Simulation summary

- orthorhombic InAlMoO₆ (space group #60): r²SCANh net magnetic moment μ 0.00 Bohr magnetons per atom
- tetragonal TlAg₂NbSe₄ (space group #121): HSE06+D3 net magnetic moment μ 0.00 Bohr magnetons per atom
- tetragonal Cu₂BeSiS₄ (space group #111): DFT-r2SCAN net magnetic moment μ 0.00 Bohr magnetons per atom
- hexagonal ScNbN₂ (space group #194): DFT-r2SCAN net magnetic moment μ 0.00 Bohr magnetons per atom
- hexagonal AgCuPa₂N₄ (space group #187): DFT-HSE06 net magnetic moment μ 0.00 Bohr magnetons per atom
- cubic neodymium monoxide (space group #225): r²SCAN+rVV10 (remark: 4f moments left out) net magnetic moment μ 0.00 Bohr magnetons per atom
- orthorhombic Sr₆MgNiAg₄ (space group #38): DFT-r2SCAN net magnetic moment μ 0.00 Bohr magnetons per atom
- Sn3TeS5 (space group I212121): r²SCAN+rVV10 net magnetic moment μ 0.00 Bohr magnetons per atom
- TlYS2 (space group P-3m1): DFT-r2SCAN net magnetic moment μ 0.00 Bohr magnetons per atom
- trigonal FeCo₂ (space group #164): DFT-r2SCAN net magnetic moment μ 2.12 Bohr magnetons per atom
- rhombohedral TiNbO₂ (space group #166): DFT-r2SCAN (remark: the magnetic order is undecided) net magnetic moment μ 0.03 Bohr magnetons per atom
- tetragonal LiAlSiS₄ (space group #112): r²SCAN+rVV10 net magnetic moment μ 0.00 Bohr magnetons per atom